First-principles data

Within r²SCAN, the Co-doped (11-22)[1-100] symmetric tilt GB in hcp Ru (on a Ru site at a distance of 1.2 Å from the grain boundary plane, 1 solute atom per 0.95 nm² of boundary) (remark: this method missed its lab check) is found to have a segregation energy ΔE_seg from a bulk Ru substitutional site (negative if bound) of -0.16 eV.